DFT results

wurtzite AlAs by GW (G0W0 from PBE) => calculated smallest valence-to-conduction band gap at the same k-point 2.478 eV [experiment: AlAs (phase not stated): smallest direct gap = 3.13 eV (4 K)]
InGaNAs in No. 156 by GGA-PBE => density of states N(E) averaged over approximately EF ± 0.2 eV 0.106 states/eV per atom